Computed values

amorphous SiO$_2$ with 4.1 OH/nm², reaction O-H* + SiH(NMe2)3 → O-SiH(NMe2)2* + HNMe2 (SiH(NMe2)3 = tris(dimethylamino)silane), 1.45 nm² cell, gas at 10 Pa | transition-state theory on ωB97M-V//r²SCAN+rVV10 (remark: r2SCAN+rVV10 missed its lab check on sticking probabilities; one patch of a glass that a learned potential made; the slab has a lower form) | k$_B$ T² d ln k/dT for the reaction from the adsorbed state at 250 °C: 0.63 eV | base-10 logarithm of the unimolecular rate constant from the adsorbed state in s⁻¹ at 250 °C: 6.3 | common logarithm of the rate coefficient for the reverse process (per second) at 250 °C: 3.2 | log10 of the fraction of impinging molecules that react at 250 °C: -2.6
amorphous Si3N4 with 4.3 NH2 and 4.3 NH per nm², reaction N-H* + WOCl4 → N-WOCl3* + HCl, 1.16 nm² cell, gas at 10 Pa | transition-state theory on r²SCAN+rVV10 (remark: this method missed its lab check on sticking probabilities; includes a surface proton's move; its edge-sharing tetrahedra may be unusually reactive; one patch of a glass that a learned potential made; the saddle may be that of another motion; the slab has a lower form) | k$_B$ T² d ln k/dT for the reaction from the adsorbed state at 250 °C: 1.31 eV | base-10 logarithm of the Arrhenius A factor for reaction from the adsorbed precursor state in s⁻¹ at 250 °C: 15.7 | base-10 logarithm of the unimolecular rate constant from the adsorbed state in s⁻¹ at 250 °C: 3.0